Simulation summary

At the r2SCAN level, an O atom (bonded to 1 In and 2 Ga; 1.86 Å from the defect) at interstitial H (charge -1; as a hydroxyl; nearest metals Ga at 2.4 Å, Ga at 2.5 Å, Ga at 2.7 Å, Ga at 2.8 Å and In at 3.2 Å) in non-crystalline In-Ga oxide of metal composition In:Ga = 1:2 (remark: not checked against measurements; a learned potential made the glass; it may ionize in a larger cell; metals trap two of the electrons, and in HSE06 such forms are almost never as stable as charge +1; without the cell's charged background, about 0.2 eV higher per unit of positive charge; with the core hole its sign may differ) shows an initial-state O 1s core-level shift (CLS) from the mean O binding energy in the defect-free film of -0.55 eV and an initial-state chemical shift of the O 1s XPS binding energy from the same atom's defect-free value of 0.31 eV.
According to transition-state theory on r2SCAN+rVV10 with rev-vdW-DF2's prefactor, a single Re adatom on bare β-Mo2N(001) (remark: this method missed its lab check on barriers; the adatom is metastable, as it's lower once it enters or rearranges the surface; functionals disagree on its spin; the slab's magnetism may be an artefact) has a jump rate per path along the easiest diffusion direction at 25 °C of 5.4e-07 s⁻¹, a jump rate per path along the easiest diffusion direction at 100 °C of 0.0025 s⁻¹, a jump rate per path along the easiest diffusion direction at 250 °C of 39 s⁻¹ and a jump rate per path along the easiest diffusion direction at 400 °C of 8200 s⁻¹.
At the r2SCAN+rVV10 on rescaled rev-vdW-DF2 geometries level, a subsurface N interstitial in CoSi(100) (Co/Si termination) (N areal density 1.3 nm⁻², energetically preferred site between 2.15 and 4.3 Å deep) (remark: the same calculation in rev-vdW-DF2 missed its lab check on pure metals; the slab may have a lower magnetic state) shows a ΔE vs. N(ads) of 2.55 eV.
According to rev-vdW-DF2, the band of the antisymmetric Si-C stretch of CH3 bonded to Si (mixed with the rock of CH3 bonded to Si; one mode per cell) at the reacting site after the step SiMe3(NMe2) → SiMe3* + NMe2* on bare buckled-dimer Ge(100)-p(2×2) surface (cell area 1.3 nm²) (remark: not checked against measurements; the product may have lower forms) has an IR intensity per cell with the field normal to the surface of 0.1 km/mol.